DFT results

## InGaZnO4 (amorphous, low density, 5.24 g/cm³), O atom (neighbours Zn at 1.98 Å (which has 4 O), In at 2.15 Å (4 O), In at 2.20 Å (5 O), In at 2.42 Å (6 O)), defect-free, quenched sample 5, rearranged to a lower form, 1 eV broadening, energy scale calibrated to ZnO's measured peak
LAK with a full core hole on r²SCAN geometries results
remark: not checked against measurements; a learned potential made the glass
O K-edge σ_abs at peak 1 of 3: 0.88 Mb
O K-edge absorption cross section at the 2nd of 3 peaks: 1.01 Mb
oxygen K-edge X-ray absorption cross section at peak 3 of 3: 0.43 Mb